Formula & System & Functional & Remark & Result \\
\hline
OH on Ni/Si-terminated NiSi(111) & - & RPBE//rev-vdW-DF2 & the same calculation in rev-vdW-DF2 missed its lab check & formation energy referenced to gas-phase H2O and H2 -1.09 eV \\
beta-Si3N4 & C–P complex (C_N–P_Si), charge +1, spin 1/2, on the N site with 3 Si at a mean 1.73 Å, about Cs symmetry, nucleus: N with 1 P at 1.66 Å and 2 Si at 1.78 Å, 2.77 Å from the atom with the most spin, mean of 2 alike & HSE06 & - & net p-electron spin within the atom's projector augmented-wave sphere 0.013 electrons \\
a free-standing (001) film of 8 cation layers cut from polar orthorhombic (Pca21) HfO2 & polar axis c, with 2 H2O taken up on each face and 1 × (H⁺ taken off on the positive face and H⁺ added on the negative face) per 26 Å² cell & r2SCAN+rVV10 & the same calculation in HSE06 missed its lab check; sensitive to the arrangement of H; the k-mesh can miss a band edge & bulk-referenced ionization potential of the positively polarized surface 6.16 eV; depth of the bulk valence band maximum below the vacuum level of the negative polar face 5.24 eV \\
a-InGaZnO (In:Ga:Zn = 1:3:2) & O atom (neighbours Ga at 1.86 Å (which has 5 O), Zn at 2.00 Å (5 O), In at 2.20 Å (6 O), Zn at 2.40 Å (4 O); 2.91 Å from the defect) at interstitial H (charge -1; as H on metal; nearest metals Zn at 1.6 Å, Ga at 2.2 Å, Zn at 2.7 Å, Ga at 2.9 Å and In at 3.0 Å) & LAK on r2SCAN geometries & such values missed their lab check; a learned potential made the glass; usually not the lowest form at this charge & electric quadrupole coupling constant C_Q of the O-17 nucleus 3.71 MHz; quadrupolar asymmetry parameter η_Q 0.45 \\
orthorhombic Pca2_1 ZrO2:La (6.25% of cation sites) with compensating vacancies on 1.56% and additional uncompensated vacancies on 1.56% of the O sites & cell relaxed to zero stress, single Zr30La2O62 SQS, all units switched together through Pbcm, oxygen penetrating the cation planes & LDA & not checked against measurements; an electronic state is unsure; a structure wasn't relaxed in its final electronic state; sensitive to the k-mesh or electronic state & switching barrier E_b 115.1 meV per formula unit; ΔE between final and initial polarization states, E_final − E_initial, with dopants kept on their original sites -0.1 meV per formula unit \\
gas-phase dissociation SnMeI⁺ → SnMe⁺ + I & - & ωB97M-V//ωB97X-D3(BJ) & not checked against measurements & energy change on dissociation at 0 K 1.16 eV \\
gaseous tris(tert-butyl)gallium (Ga(tBu)3) & C atom (bonded to 3 H and C; one of 9 alike), isolated molecule & RPBE ΔSCF on r2SCAN+rVV10 geometries & its lab check passed, but lacked some of these elements & carbon 1s ionisation energy referred to the vacuum level and calibrated against one measured line 289.94 eV; XPS chemical shift of C 1s vs. C bonded to 4 H in CH4(g) -0.90 eV \\
amorphous In-Zn-O with In:Zn = 5:1 & In atom (with a share of the trapped electrons; neighbours O at 2.13, 2.28 and 2.31 Å; nearest metal In at 3.19 Å; 3.54 Å from the defect) at interstitial H (charge -1; as a hydroxyl; nearest metals Zn at 2.4 Å, Zn at 2.5 Å, In at 2.7 Å, In at 2.7 Å and In at 3.5 Å) & r²SCAN & not checked against measurements; a learned potential made the glass; it may ionize in a larger cell; metals trap two of the electrons, and in HSE06 such forms are almost never as stable as charge +1; includes a lasting rearrangement of the glass; without the cell's charged background, about 0.2 eV higher per unit of positive charge; with the core hole its sign may differ & initial-state contribution to the In 1s binding energy shift from the average over In atoms in the defect-free film 0.31 eV; In 1s BE shift (initial state only, same atom, defective minus pristine) 0.28 eV \\